Relaxed structures from a DFT study of RhH(CO)4 adsorbed on Rh(111) precovered with 7.9 O per nm²

They can include metastable forms and reference structures, such as a clean host or a free molecule. Learned potentials proposed many of the starting structures, and made any amorphous part.

A slab (C4HO12Rh65), relaxed in rev-vdW-DF2 with the first 32 atoms held:
82
Lattice="10.7803 0 0 -5.3901 9.336 0 0 0 27.5" pbc="T T F"
Rh 0 1.556 6
Rh 2.695 1.556 6
Rh 5.39 1.556 6
Rh 8.085 1.556 6
Rh -1.347 3.89 6
Rh 1.347 3.89 6
Rh 4.043 3.89 6
Rh 6.738 3.89 6
Rh -2.695 6.224 6
Rh 0 6.224 6
Rh 2.695 6.224 6
Rh 5.39 6.224 6
Rh -4.043 8.558 6
Rh -1.348 8.558 6
Rh 1.348 8.558 6
Rh 4.043 8.558 6
Rh 1.347 0.778 8.2
Rh 4.043 0.778 8.2
Rh 6.738 0.778 8.2
Rh 9.433 0.778 8.2
Rh 0 3.112 8.2
Rh 2.695 3.112 8.2
Rh 5.39 3.112 8.2
Rh 8.085 3.112 8.2
Rh -1.347 5.446 8.2
Rh 1.347 5.446 8.2
Rh 4.043 5.446 8.2
Rh 6.738 5.446 8.2
Rh -2.695 7.78 8.2
Rh 0 7.78 8.2
Rh 2.695 7.78 8.2
Rh 5.39 7.78 8.2
Rh 6.748 2.33 10.336
Rh 5.393 0.019 10.398
Rh -1.332 2.315 10.357
Rh 1.341 2.332 10.382
Rh 4.035 2.338 10.356
Rh -2.694 4.684 10.393
Rh -0.002 4.67 10.389
Rh 2.689 4.673 10.38
Rh 5.397 4.672 10.375
Rh -4.035 6.998 10.427
Rh -1.345 6.998 10.368
Rh 1.346 6.988 10.377
Rh 4.046 7.004 10.373
Rh -2.699 9.331 10.357
Rh 2.699 9.327 10.364
Rh 5.391 9.314 10.384
Rh -1.361 3.829 12.466
Rh 6.741 3.863 12.538
Rh -1.293 8.533 12.527
Rh 1.279 8.525 12.535
Rh 0 1.573 12.62
Rh 2.701 1.573 12.575
Rh 8.034 1.554 12.592
Rh 4.005 3.855 12.59
Rh 5.39 1.502 12.663
Rh 5.384 6.136 12.673
Rh 0.01 6.249 12.71
Rh 2.664 6.182 12.671
Rh 1.285 3.896 12.761
Rh -4.02 8.562 12.768
Rh 4.008 8.57 12.837
Rh -2.72 6.082 12.882
O 1.384 0.888 13.878
O 9.379 0.921 13.887
O 4.023 2.294 13.867
O 6.742 2.398 13.863
O 4.023 5.343 13.889
O 5.422 7.666 13.904
O -2.516 7.835 13.862
O 2.501 7.773 13.873
H -1.425 3.345 14.1
C 1.57 3.786 14.599
Rh -0.996 4.928 14.833
C -0.07 6.7 14.771
C -2.876 5.482 14.892
O 0.244 7.585 15.463
O 7.013 5.572 15.642
O 1.96 3.629 15.672
C -0.882 4.494 16.681
O -0.838 4.243 17.798

A slab (C4HO12Rh65), relaxed in rev-vdW-DF2 with the first 32 atoms held:
82
Lattice="10.7803 0 0 -5.3901 9.336 0 0 0 27.5" pbc="T T F"
Rh 0 1.556 6
Rh 2.695 1.556 6
Rh 5.39 1.556 6
Rh 8.085 1.556 6
Rh -1.347 3.89 6
Rh 1.347 3.89 6
Rh 4.043 3.89 6
Rh 6.738 3.89 6
Rh -2.695 6.224 6
Rh 0 6.224 6
Rh 2.695 6.224 6
Rh 5.39 6.224 6
Rh -4.043 8.558 6
Rh -1.348 8.558 6
Rh 1.348 8.558 6
Rh 4.043 8.558 6
Rh 1.347 0.778 8.2
Rh 4.043 0.778 8.2
Rh 6.738 0.778 8.2
Rh 9.433 0.778 8.2
Rh 0 3.112 8.2
Rh 2.695 3.112 8.2
Rh 5.39 3.112 8.2
Rh 8.085 3.112 8.2
Rh -1.347 5.446 8.2
Rh 1.347 5.446 8.2
Rh 4.043 5.446 8.2
Rh 6.738 5.446 8.2
Rh -2.695 7.78 8.2
Rh 0 7.78 8.2
Rh 2.695 7.78 8.2
Rh 5.39 7.78 8.2
Rh 1.351 2.318 10.344
Rh 9.428 2.316 10.344
Rh 0.003 4.692 10.335
Rh -1.359 7.012 10.346
Rh 1.36 7.012 10.347
Rh -2.705 9.322 10.345
Rh 2.704 9.321 10.345
Rh 4.047 2.336 10.36
Rh 6.733 2.341 10.359
Rh -2.692 4.679 10.412
Rh 2.706 4.679 10.41
Rh 5.395 4.677 10.433
Rh -4.046 7.009 10.363
Rh 4.052 7.008 10.36
Rh 0.001 9.322 10.416
Rh 5.392 9.316 10.424
Rh 2.716 1.544 12.521
Rh 8.059 1.545 12.518
Rh 5.388 1.583 12.549
Rh -1.307 3.848 12.519
Rh 1.303 3.852 12.52
Rh 0 1.589 12.647
Rh -2.708 6.159 12.605
Rh -0.009 6.204 12.577
Rh 2.686 6.163 12.614
Rh 5.379 6.162 12.63
Rh 3.964 3.845 12.744
Rh 6.808 3.846 12.747
Rh -1.322 8.6 12.673
Rh 1.314 8.594 12.677
Rh -4.013 8.582 12.981
Rh 4.006 8.584 12.968
O -1.357 6.932 13.807
O 1.324 6.933 13.818
O 2.85 0.205 13.94
O 7.923 0.207 13.933
O -0.004 3.19 13.874
O 4.02 6.799 13.915
O 6.738 6.796 13.915
O -0.007 0.179 14.007
H 5.378 1.459 14.265
C 3.311 3.666 14.548
C 7.478 3.683 14.538
Rh 5.38 3.062 14.996
O 2.505 3.798 15.385
O 8.264 3.809 15.392
C 5.389 4.636 16.091
C 5.364 1.893 16.492
O 5.393 5.541 16.787
O 5.35 1.17 17.381

A slab (C4HO12Rh65), relaxed in rev-vdW-DF2 with the first 32 atoms held:
82
Lattice="10.7803 0 0 -5.3901 9.336 0 0 0 27.5" pbc="T T F"
Rh 0 1.556 6
Rh 2.695 1.556 6
Rh 5.39 1.556 6
Rh 8.085 1.556 6
Rh -1.347 3.89 6
Rh 1.347 3.89 6
Rh 4.043 3.89 6
Rh 6.738 3.89 6
Rh -2.695 6.224 6
Rh 0 6.224 6
Rh 2.695 6.224 6
Rh 5.39 6.224 6
Rh -4.043 8.558 6
Rh -1.348 8.558 6
Rh 1.348 8.558 6
Rh 4.043 8.558 6
Rh 1.347 0.778 8.2
Rh 4.043 0.778 8.2
Rh 6.738 0.778 8.2
Rh 9.433 0.778 8.2
Rh 0 3.112 8.2
Rh 2.695 3.112 8.2
Rh 5.39 3.112 8.2
Rh 8.085 3.112 8.2
Rh -1.347 5.446 8.2
Rh 1.347 5.446 8.2
Rh 4.043 5.446 8.2
Rh 6.738 5.446 8.2
Rh -2.695 7.78 8.2
Rh 0 7.78 8.2
Rh 2.695 7.78 8.2
Rh 5.39 7.78 8.2
Rh -1.332 2.32 10.347
Rh 1.351 2.324 10.402
Rh 4.029 2.341 10.374
Rh 6.748 2.326 10.357
Rh -2.694 4.682 10.389
Rh 0.009 4.665 10.383
Rh 2.7 4.666 10.399
Rh 5.394 4.686 10.35
Rh -4.037 7.002 10.425
Rh -1.347 6.998 10.395
Rh 1.349 6.987 10.359
Rh 4.043 7.009 10.371
Rh -2.704 9.33 10.352
Rh -0.002 9.331 10.372
Rh 2.692 9.324 10.354
Rh 5.388 9.319 10.388
Rh 8.074 1.555 12.519
Rh -1.367 3.852 12.505
Rh 6.761 3.858 12.529
Rh -0.031 6.205 12.542
Rh 1.294 8.527 12.535
Rh 5.479 1.529 12.61
Rh -0.047 1.603 12.624
Rh 2.71 1.59 12.638
Rh 4.037 3.868 12.624
Rh -1.277 8.562 12.605
Rh 1.32 3.89 12.739
Rh 2.599 6.205 12.669
Rh 5.365 6.195 12.662
Rh -2.728 6.074 12.825
Rh -4.069 8.578 12.781
Rh 3.964 8.571 12.921
O 4.128 0.784 13.839
O 5.509 3.11 13.832
O -2.581 7.783 13.833
O 1.327 0.912 13.87
O 9.301 0.97 13.915
O 3.981 5.401 13.855
O 5.408 7.682 13.94
O 2.429 7.763 13.928
H -1.377 3.521 14.202
C 1.673 3.775 14.563
Rh -0.879 5.086 14.828
C -2.89 5.485 14.766
O 2.046 3.623 15.645
O 7.077 5.493 15.603
C -0.247 6.754 15.554
O 0.085 7.716 16.075
C -0.924 4.131 16.49
O -0.928 3.577 17.49

A slab (C4HO12Rh65), relaxed in rev-vdW-DF2 with the first 32 atoms held:
82
Lattice="10.7803 0 0 -5.3901 9.336 0 0 0 27.5" pbc="T T F"
Rh 0 1.556 6
Rh 2.695 1.556 6
Rh 5.39 1.556 6
Rh 8.085 1.556 6
Rh -1.347 3.89 6
Rh 1.347 3.89 6
Rh 4.043 3.89 6
Rh 6.738 3.89 6
Rh -2.695 6.224 6
Rh 0 6.224 6
Rh 2.695 6.224 6
Rh 5.39 6.224 6
Rh -4.043 8.558 6
Rh -1.348 8.558 6
Rh 1.348 8.558 6
Rh 4.043 8.558 6
Rh 1.347 0.778 8.2
Rh 4.043 0.778 8.2
Rh 6.738 0.778 8.2
Rh 9.433 0.778 8.2
Rh 0 3.112 8.2
Rh 2.695 3.112 8.2
Rh 5.39 3.112 8.2
Rh 8.085 3.112 8.2
Rh -1.347 5.446 8.2
Rh 1.347 5.446 8.2
Rh 4.043 5.446 8.2
Rh 6.738 5.446 8.2
Rh -2.695 7.78 8.2
Rh 0 7.78 8.2
Rh 2.695 7.78 8.2
Rh 5.39 7.78 8.2
Rh 2.7 0.007 10.332
Rh -5.383 9.331 10.35
Rh -1.339 2.336 10.383
Rh 1.351 2.333 10.385
Rh 4.045 2.337 10.392
Rh 6.745 2.337 10.397
Rh -2.693 4.684 10.379
Rh 0.003 4.68 10.374
Rh 2.702 4.663 10.378
Rh 5.39 4.672 10.354
Rh -4.045 7.019 10.353
Rh -1.331 7.001 10.406
Rh 1.359 7.001 10.395
Rh 4.035 6.997 10.393
Rh 0.003 9.33 10.376
Rh 2.691 9.334 10.351
Rh 1.294 3.934 12.514
Rh 4.08 8.535 12.547
Rh -0.003 1.595 12.63
Rh -1.303 3.943 12.555
Rh 3.996 3.95 12.597
Rh -2.69 6.24 12.632
Rh 5.362 6.303 12.559
Rh -1.341 8.536 12.64
Rh 1.335 8.529 12.551
Rh 2.659 1.596 12.676
Rh 5.393 1.575 12.747
Rh 0.004 6.237 12.724
Rh 2.745 6.296 12.702
Rh -4.054 8.58 12.671
Rh 8.094 1.547 12.762
Rh 6.713 3.946 12.758
H 2.663 3.252 13.573
O 9.487 0.67 13.844
O 6.738 0.611 13.884
O 1.3 0.826 13.882
O 4.018 0.753 13.856
O 5.272 3.215 13.894
O 8.241 3.232 13.87
O 6.642 5.589 13.859
O -2.687 7.764 13.858
C 3.011 6.62 14.62
C -0.076 6.426 14.679
Rh 1.553 5.072 14.904
C 0.417 3.584 15.383
O 3.645 7.282 15.352
O -0.618 6.938 15.579
O -0.189 2.778 15.925
C 1.973 5.345 16.756
O 2.22 5.486 17.863

A slab (C4HO12Rh65), relaxed in rev-vdW-DF2 with the first 32 atoms held:
82
Lattice="10.7803 0 0 -5.3901 9.336 0 0 0 27.5" pbc="T T F"
Rh 0 1.556 6
Rh 2.695 1.556 6
Rh 5.39 1.556 6
Rh 8.085 1.556 6
Rh -1.347 3.89 6
Rh 1.347 3.89 6
Rh 4.043 3.89 6
Rh 6.738 3.89 6
Rh -2.695 6.224 6
Rh 0 6.224 6
Rh 2.695 6.224 6
Rh 5.39 6.224 6
Rh -4.043 8.558 6
Rh -1.348 8.558 6
Rh 1.348 8.558 6
Rh 4.043 8.558 6
Rh 1.347 0.778 8.2
Rh 4.043 0.778 8.2
Rh 6.738 0.778 8.2
Rh 9.433 0.778 8.2
Rh 0 3.112 8.2
Rh 2.695 3.112 8.2
Rh 5.39 3.112 8.2
Rh 8.085 3.112 8.2
Rh -1.347 5.446 8.2
Rh 1.347 5.446 8.2
Rh 4.043 5.446 8.2
Rh 6.738 5.446 8.2
Rh -2.695 7.78 8.2
Rh 0 7.78 8.2
Rh 2.695 7.78 8.2
Rh 5.39 7.78 8.2
Rh 5.396 4.686 10.35
Rh 2.705 9.316 10.346
Rh 1.347 2.34 10.396
Rh 4.042 2.338 10.389
Rh 6.749 2.327 10.364
Rh 9.44 2.318 10.357
Rh -2.692 4.69 10.39
Rh 0 4.668 10.404
Rh 2.685 4.659 10.376
Rh -4.029 7.001 10.425
Rh -1.341 7.005 10.407
Rh 1.343 6.994 10.378
Rh 4.04 7.01 10.361
Rh -5.376 9.328 10.358
Rh -2.699 9.332 10.351
Rh -0.009 9.33 10.366
Rh -1.411 3.812 12.474
Rh 6.746 3.902 12.544
Rh 8.078 1.539 12.603
Rh -0.011 1.59 12.615
Rh 2.677 1.614 12.629
Rh 3.994 3.907 12.632
Rh 2.636 6.244 12.569
Rh 1.383 8.503 12.552
Rh -1.315 8.573 12.612
Rh 5.401 1.573 12.705
Rh 5.366 6.19 12.663
Rh 0.052 6.299 12.656
Rh 4.027 8.543 12.676
Rh 1.291 3.904 12.755
Rh -2.696 6.07 12.827
Rh -4.048 8.542 12.812
O 6.774 0.664 13.824
O 5.465 3.224 13.843
O 4.017 0.796 13.85
O 9.415 0.822 13.852
O 1.335 0.901 13.872
O 3.901 5.476 13.852
O -2.578 7.748 13.865
O 5.319 7.704 13.898
H -1.509 3.359 14.123
C 1.642 3.757 14.584
C 0.111 6.663 14.737
Rh -0.907 4.938 14.78
C -2.786 5.488 14.887
O 0.586 7.474 15.431
O 2.047 3.574 15.649
O 7.11 5.591 15.641
C -0.767 4.498 16.628
O -0.709 4.244 17.744

A slab (C4HO12Rh65), relaxed in rev-vdW-DF2 with the first 32 atoms held:
82
Lattice="10.7803 0 0 -5.3901 9.336 0 0 0 27.5" pbc="T T F"
Rh 0 1.556 6
Rh 2.695 1.556 6
Rh 5.39 1.556 6
Rh 8.085 1.556 6
Rh -1.347 3.89 6
Rh 1.347 3.89 6
Rh 4.043 3.89 6
Rh 6.738 3.89 6
Rh -2.695 6.224 6
Rh 0 6.224 6
Rh 2.695 6.224 6
Rh 5.39 6.224 6
Rh -4.043 8.558 6
Rh -1.348 8.558 6
Rh 1.348 8.558 6
Rh 4.043 8.558 6
Rh 1.347 0.778 8.2
Rh 4.043 0.778 8.2
Rh 6.738 0.778 8.2
Rh 9.433 0.778 8.2
Rh 0 3.112 8.2
Rh 2.695 3.112 8.2
Rh 5.39 3.112 8.2
Rh 8.085 3.112 8.2
Rh -1.347 5.446 8.2
Rh 1.347 5.446 8.2
Rh 4.043 5.446 8.2
Rh 6.738 5.446 8.2
Rh -2.695 7.78 8.2
Rh 0 7.78 8.2
Rh 2.695 7.78 8.2
Rh 5.39 7.78 8.2
Rh -0.002 4.666 10.339
Rh 2.693 4.666 10.338
Rh 5.388 4.666 10.339
Rh 8.084 4.666 10.338
Rh -2.697 9.334 10.34
Rh -0.002 9.334 10.34
Rh 2.694 9.334 10.34
Rh 5.388 9.335 10.339
Rh -1.346 2.339 10.402
Rh 1.349 2.339 10.403
Rh 4.044 2.338 10.402
Rh 6.739 2.339 10.402
Rh -4.042 7.006 10.401
Rh -1.346 7.007 10.402
Rh 1.349 7.007 10.401
Rh 4.045 7.006 10.401
Rh -1.35 3.922 12.596
Rh 1.345 3.922 12.596
Rh 4.04 3.921 12.593
Rh 6.736 3.921 12.594
Rh -4.046 8.588 12.596
Rh -1.35 8.591 12.597
Rh 1.345 8.591 12.597
Rh 4.041 8.588 12.597
Rh 0.002 1.65 12.662
Rh 2.696 1.651 12.661
Rh 5.392 1.653 12.661
Rh 8.089 1.651 12.661
Rh -2.69 6.318 12.652
Rh 0.002 6.32 12.663
Rh 2.695 6.318 12.652
Rh 5.393 6.317 12.658
O 1.349 0.769 13.845
O 4.045 0.772 13.842
O 6.739 0.772 13.841
O 9.434 0.769 13.845
O -1.347 5.438 13.843
O 1.351 5.438 13.843
O 4.039 5.436 13.842
O 6.744 5.436 13.842
O -2.579 7.87 15.863
O 2.512 7.867 15.862
C -3.651 7.627 16.195
C 3.584 7.624 16.193
O 5.363 4.2 16.469
C 5.36 5.332 16.628
Rh 5.357 7.288 16.917
H 5.356 8.882 17.055
C 5.352 7.324 18.865
O 5.348 7.423 20.007

A slab (C4HO12Rh65), relaxed in rev-vdW-DF2 with the first 32 atoms held:
82
Lattice="10.7803 0 0 -5.3901 9.336 0 0 0 27.5" pbc="T T F"
Rh 0 1.556 6
Rh 2.695 1.556 6
Rh 5.39 1.556 6
Rh 8.085 1.556 6
Rh -1.348 3.89 6
Rh 1.348 3.89 6
Rh 4.043 3.89 6
Rh 6.738 3.89 6
Rh -2.695 6.224 6
Rh 0 6.224 6
Rh 2.695 6.224 6
Rh 5.39 6.224 6
Rh -4.043 8.558 6
Rh -1.348 8.558 6
Rh 1.348 8.558 6
Rh 4.043 8.558 6
Rh 1.348 0.778 8.2
Rh 4.043 0.778 8.2
Rh 6.738 0.778 8.2
Rh 9.433 0.778 8.2
Rh 0 3.112 8.2
Rh 2.695 3.112 8.2
Rh 5.39 3.112 8.2
Rh 8.085 3.112 8.2
Rh -1.348 5.446 8.2
Rh 1.348 5.446 8.2
Rh 4.043 5.446 8.2
Rh 6.738 5.446 8.2
Rh -2.695 7.78 8.2
Rh 0 7.78 8.2
Rh 2.695 7.78 8.2
Rh 5.39 7.78 8.2
Rh -0.002 4.666 10.339
Rh 2.693 4.666 10.338
Rh 5.388 4.666 10.339
Rh 8.084 4.666 10.338
Rh -2.697 9.334 10.339
Rh -0.002 9.334 10.339
Rh 2.694 9.334 10.339
Rh 5.389 9.335 10.338
Rh -1.346 2.338 10.402
Rh 1.349 2.338 10.402
Rh 4.044 2.338 10.402
Rh 6.739 2.338 10.402
Rh -4.042 7.006 10.4
Rh -1.346 7.007 10.401
Rh 1.349 7.007 10.401
Rh 4.044 7.006 10.401
Rh -1.35 3.921 12.596
Rh 1.345 3.922 12.596
Rh 4.04 3.92 12.592
Rh 6.736 3.92 12.594
Rh -4.046 8.588 12.595
Rh -1.35 8.591 12.597
Rh 1.345 8.591 12.596
Rh 4.041 8.587 12.596
Rh 0.002 1.65 12.662
Rh 2.696 1.651 12.661
Rh 5.392 1.652 12.661
Rh 8.089 1.651 12.661
Rh -2.69 6.317 12.652
Rh 0.002 6.32 12.662
Rh 2.694 6.318 12.651
Rh 5.393 6.317 12.658
O 1.349 0.768 13.844
O 4.045 0.771 13.842
O 6.738 0.771 13.841
O 9.434 0.768 13.845
O -1.347 5.437 13.842
O 1.351 5.437 13.842
O 4.039 5.436 13.84
O 6.744 5.436 13.842
O -2.626 7.842 15.863
O 2.482 7.842 15.866
C -3.694 7.589 16.202
C 3.55 7.59 16.204
O 5.323 4.159 16.452
C 5.32 5.289 16.624
Rh 5.319 7.241 16.93
H 5.319 8.834 17.087
C 5.318 7.262 18.879
O 5.319 7.355 20.021

A slab (C4HO12Rh65), relaxed in rev-vdW-DF2 with the first 32 atoms held:
82
Lattice="10.7803 0 0 -5.3901 9.336 0 0 0 27.5" pbc="T T F"
Rh 0 1.556 6
Rh 2.695 1.556 6
Rh 5.39 1.556 6
Rh 8.085 1.556 6
Rh -1.347 3.89 6
Rh 1.347 3.89 6
Rh 4.043 3.89 6
Rh 6.738 3.89 6
Rh -2.695 6.224 6
Rh 0 6.224 6
Rh 2.695 6.224 6
Rh 5.39 6.224 6
Rh -4.043 8.558 6
Rh -1.348 8.558 6
Rh 1.348 8.558 6
Rh 4.043 8.558 6
Rh 1.347 0.778 8.2
Rh 4.043 0.778 8.2
Rh 6.738 0.778 8.2
Rh 9.433 0.778 8.2
Rh 0 3.112 8.2
Rh 2.695 3.112 8.2
Rh 5.39 3.112 8.2
Rh 8.085 3.112 8.2
Rh -1.347 5.446 8.2
Rh 1.347 5.446 8.2
Rh 4.043 5.446 8.2
Rh 6.738 5.446 8.2
Rh -2.695 7.78 8.2
Rh 0 7.78 8.2
Rh 2.695 7.78 8.2
Rh 5.39 7.78 8.2
Rh 2.698 0.02 10.314
Rh 0.002 0.005 10.386
Rh 5.399 0.005 10.386
Rh 8.086 0.008 10.402
Rh 1.351 2.347 10.371
Rh 4.044 2.344 10.371
Rh 6.749 2.338 10.364
Rh 9.425 2.337 10.361
Rh 0.006 4.669 10.361
Rh 2.696 4.663 10.385
Rh 5.38 4.669 10.357
Rh 8.084 4.659 10.369
Rh -4.046 7.006 10.377
Rh -1.335 7.007 10.375
Rh 1.355 7.012 10.403
Rh 4.04 7.013 10.403
Rh -0.033 1.547 12.525
Rh 5.411 1.544 12.525
Rh -4.007 8.589 12.521
Rh -1.391 8.598 12.521
Rh 2.69 1.505 12.635
Rh -2.696 6.239 12.571
Rh 2.691 6.238 12.616
Rh -0.024 6.264 12.625
Rh 5.41 6.266 12.629
Rh 8.078 1.563 12.69
Rh -1.38 3.854 12.662
Rh 6.763 3.868 12.666
Rh 1.211 8.595 12.712
Rh 4.171 8.595 12.716
Rh 1.319 3.864 12.894
Rh 4.058 3.864 12.891
H 2.694 7.808 13.484
O -1.373 5.497 13.829
O 6.762 5.507 13.837
O -0.118 2.93 13.907
O 5.499 2.934 13.899
O 1.319 5.587 13.9
O 4.066 5.587 13.9
O -2.701 9.248 13.87
O 2.689 2.942 13.958
C 8.072 1.804 14.677
C 0.678 8.774 14.743
C 4.703 8.795 14.742
Rh 2.689 9.114 14.923
O -0.271 8.602 15.398
O 5.654 8.635 15.398
O 8.068 2.661 15.473
C 2.701 9.067 16.828
O 2.714 9.047 17.973

A slab (C4HO12Rh65), relaxed in rev-vdW-DF2 with the first 32 atoms held:
82
Lattice="10.7803 0 0 -5.3901 9.336 0 0 0 27.5" pbc="T T F"
Rh 0 1.556 6
Rh 2.695 1.556 6
Rh 5.39 1.556 6
Rh 8.085 1.556 6
Rh -1.347 3.89 6
Rh 1.347 3.89 6
Rh 4.043 3.89 6
Rh 6.738 3.89 6
Rh -2.695 6.224 6
Rh 0 6.224 6
Rh 2.695 6.224 6
Rh 5.39 6.224 6
Rh -4.043 8.558 6
Rh -1.348 8.558 6
Rh 1.348 8.558 6
Rh 4.043 8.558 6
Rh 1.347 0.778 8.2
Rh 4.043 0.778 8.2
Rh 6.738 0.778 8.2
Rh 9.433 0.778 8.2
Rh 0 3.112 8.2
Rh 2.695 3.112 8.2
Rh 5.39 3.112 8.2
Rh 8.085 3.112 8.2
Rh -1.347 5.446 8.2
Rh 1.347 5.446 8.2
Rh 4.043 5.446 8.2
Rh 6.738 5.446 8.2
Rh -2.695 7.78 8.2
Rh 0 7.78 8.2
Rh 2.695 7.78 8.2
Rh 5.39 7.78 8.2
Rh -0.002 0.004 10.333
Rh -2.692 4.668 10.334
Rh -0.007 9.329 10.332
Rh -1.342 2.339 10.4
Rh 1.353 2.333 10.405
Rh 4.041 2.338 10.403
Rh 6.733 2.335 10.392
Rh 0.011 4.655 10.387
Rh 2.688 4.659 10.382
Rh 5.387 4.662 10.401
Rh -4.035 7.003 10.386
Rh -1.359 7.01 10.373
Rh 1.337 7.002 10.366
Rh 4.054 6.999 10.369
Rh -2.708 9.327 10.358
Rh 2.71 9.333 10.372
Rh 2.673 6.284 12.531
Rh 5.372 1.528 12.636
Rh 0.019 1.586 12.644
Rh 2.713 1.565 12.622
Rh 6.735 3.892 12.637
Rh 5.363 6.204 12.6
Rh 0.018 6.255 12.58
Rh 1.337 8.524 12.624
Rh 4.048 8.536 12.642
Rh -1.378 8.551 12.579
Rh 8.069 1.55 12.701
Rh 4.119 3.839 12.718
Rh -1.304 3.938 12.679
Rh -2.648 6.289 12.689
Rh -4.041 8.526 12.7
Rh 1.321 3.844 12.754
H 2.757 4.772 13.326
O 9.455 0.764 13.842
O 6.709 5.46 13.839
O 4.025 0.7 13.853
O 6.692 0.727 13.87
O 1.38 0.812 13.86
O 8.091 3.147 13.858
O -1.256 5.521 13.905
O 5.338 7.708 13.877
C 1.391 7.022 13.976
C 4.264 3.631 14.788
C 1.179 3.693 14.763
Rh 2.805 4.922 15.116
O 1.461 6.866 15.175
O 5.013 3.01 15.444
O 0.486 3.188 15.558
C 2.888 4.777 17.008
O 2.955 4.646 18.143

A slab (O8Rh64), relaxed in rev-vdW-DF2 with the first 32 atoms held:
72
Lattice="10.7803 0 0 -5.3901 9.336 0 0 0 27.5" pbc="T T F"
Rh 0 1.556 6
Rh 2.695 1.556 6
Rh 5.39 1.556 6
Rh 8.085 1.556 6
Rh -1.347 3.89 6
Rh 1.347 3.89 6
Rh 4.043 3.89 6
Rh 6.738 3.89 6
Rh -2.695 6.224 6
Rh 0 6.224 6
Rh 2.695 6.224 6
Rh 5.39 6.224 6
Rh -4.043 8.558 6
Rh -1.348 8.558 6
Rh 1.348 8.558 6
Rh 4.043 8.558 6
Rh 1.347 0.778 8.2
Rh 4.043 0.778 8.2
Rh 6.738 0.778 8.2
Rh 9.433 0.778 8.2
Rh 0 3.112 8.2
Rh 2.695 3.112 8.2
Rh 5.39 3.112 8.2
Rh 8.085 3.112 8.2
Rh -1.347 5.446 8.2
Rh 1.347 5.446 8.2
Rh 4.043 5.446 8.2
Rh 6.738 5.446 8.2
Rh -2.695 7.78 8.2
Rh 0 7.78 8.2
Rh 2.695 7.78 8.2
Rh 5.39 7.78 8.2
Rh 10.777 0.003 10.342
Rh -2.695 4.67 10.342
Rh 2.694 4.664 10.346
Rh -0.006 9.327 10.335
Rh 8.094 -0.001 10.374
Rh -1.349 2.337 10.401
Rh 1.342 2.325 10.391
Rh 4.045 2.323 10.384
Rh 6.735 2.332 10.395
Rh -0.01 4.66 10.364
Rh 5.399 4.67 10.384
Rh -4.032 7.009 10.391
Rh -1.359 7.01 10.385
Rh 1.345 7.005 10.363
Rh 4.055 7.008 10.38
Rh -2.708 9.326 10.369
Rh 1.388 3.918 12.527
Rh 4.002 3.924 12.52
Rh 2.642 6.205 12.506
Rh 2.712 1.623 12.648
Rh 5.357 1.563 12.646
Rh 6.692 3.899 12.649
Rh 5.328 6.197 12.622
Rh 0.045 6.268 12.56
Rh 1.339 8.475 12.575
Rh 4.016 8.507 12.65
Rh -1.364 8.557 12.594
Rh 0.029 1.622 12.658
Rh 8.062 1.552 12.691
Rh -1.286 3.934 12.679
Rh -2.656 6.294 12.696
Rh -4.042 8.552 12.7
O 6.689 0.643 13.822
O 9.45 0.767 13.825
O 8.078 3.156 13.845
O 6.693 5.457 13.844
O 4.026 0.735 13.855
O 1.376 0.856 13.867
O -1.195 5.544 13.88
O 5.33 7.716 13.871
